Calculated properties

We ran HSE06 ΔSCF on r2SCAN+rVV10 geometries on a surface F atom (bonded to Hf, and to Mo of the adsorbate; 2.0 Å below the adsorbate-free surface's top heavy atom) beside intact adsorbed MoO2Cl2 on amorphous HfO2 with 6.7 F per nm² (coverage 0.84 per nm²) (remark: its lab check passed, but had no case like this; one small patch, and a learned potential made the glass; the surface is metastable, as it has a lower form; at best metastable, as a reacted form is lower) and found that its F 1s core-level binding energy (CLBE, from the surface's pre-adsorption vacuum level, aligned to one measured peak) is 691.16 eV.

We ran HSE06 ΔSCF on r2SCAN+rVV10 geometries on an F atom (bonded to C, and to Al of the surface) of intact adsorbed hexafluorobutadiene on bare (10-10) face of AlN (1.08 nm⁻² coverage) (remark: its lab check passed, but had no case like this; at best metastable, as a reacted form is lower) and found that its F 1s core-level binding energy (CLBE, from the surface's pre-adsorption vacuum level, aligned to one measured peak) is 692.92 eV.

We ran r2SCAN ΔSCF on r2SCAN+rVV10 geometries on an F atom (in F5W; bonded to W) of the adsorbed product of the step O-H* + WF6 → O-WF5* + HF on a-Al2O3 functionalized with OH at 7.2 groups/nm² (0.90 nm⁻² coverage) (remark: its lab check passed, but had no case like this; one small patch, and a learned potential made the glass; the surface is metastable, as it has a lower form; the product may have lower forms; less sure, as electrons probably drifted into a level that the hole pulls down) and found that its F 1s core-level binding energy (CLBE, from the surface's pre-adsorption vacuum level, aligned to one measured peak) is 690.38 eV.